| crystal | symmetry | functional | result |
|---|---|---|---|
| pentavanadium trisilicide | I4/mcm, #140 | r²SCAN | ratio of absorption cross-section to particle volume for a small sphere suspended in water at wavelengths of 400 to 700 nm 12 μm²/μm³; ratio of absorption cross-section to particle volume for a small sphere suspended in water at wavelengths of 700 to 1350 nm 4.1 μm²/μm³ |
| Ru2Sb2O7 | Fd-3m, #227 | r²SCAN | Sb quadrupolar coupling magnitude 84.3 MHz; highest-frequency Sb NQR line 25.3 MHz |
| Zr4GaSnN2 | P-6m2, #187 | r²SCAN | ε1 at 633 nm 3.9; imaginary dielectric function ε2(633 nm) 20 |
| Ti8CrBi2 | Immm | r²SCAN | Bi quadrupolar coupling magnitude 105 MHz; highest-frequency Bi NQR line 16.3 MHz |